[scalar-relativistic r2SCAN] Sn–Pb pair (neutral atoms, isolated), lowest-lying state found, taken as positive with the positive pole at Pb: net electric dipole at a pair distance of 0.9 Å = 0.60 D, net electric dipole at a pair distance of 1 Å = -1.41 D, net electric dipole at a pair distance of 1.1 Å = -0.44 D, net electric dipole at a pair distance of 1.2 Å = -0.02 D, net electric dipole at a pair distance of 1.3 Å = 0.16 D, net electric dipole at a pair distance of 1.4 Å = 0.23 D
[ωB97M-V/C-PCM//B3LYP-D4] splitting of the silicon–nitrogen bond of SiF2-NH in the SiF2NH(SiH2NH)2 ring, a molecular model of silicon nitride, on reaction with HF in water, 1 M etchant, 3 more waters treated explicitly, associative channel (remark: this method missed its lab check): relative free energy ΔG of the adduct INT3 at 25 °C with the separated reactants as reference = -5.7 kJ/mol, Gibbs free energy change at 25 °C on going from the separated reactants to transition state 4 (breaking of the Si-N bond) = 4.3 kJ/mol, ΔG of the product complex vs. separated reactants (25 °C) = -63.5 kJ/mol
[r2SCAN+rVV10] amorphous Al2O3 film surface with an areal OH density of 7.2/nm², reaction O-H* + MoCp2H2 → O-MoH2(C5H5)* + CpH (MoCp2H2 = bis(cyclopentadienyl)dihydridomolybdenum) at a full inhibitor layer of acetylacetone (enol) (bound by Hacac + OH* → C5H7O2* + H2O; 3.6 per nm²), less one molecule per cell,, surface cell area 1.11 nm² (remark: not checked against measurements; one patch of a glass that a learned potential made; the slab has a lower form): energy of the adsorbed products relative to the separated reactants = 1.85 eV
[PBEsol ΔSCF on r2SCAN geometries] diamond cubic Si (Fd-3m), O–H complex (O_i–H_i), charge -1, atom: Si with 1 H at 1.63 Å, 1 O at 1.68 Å and 3 Si at 2.33 Å, 1.6 Å from the defect (remark: such values missed their lab check; one k-point can split like atoms by about 0.3 eV; the frozen core may make Si's shifts 10 to 20% too large; it gave Si-H's shift the wrong sign): ΔEB(Si 2p) relative to the perfect crystal = -0.36 eV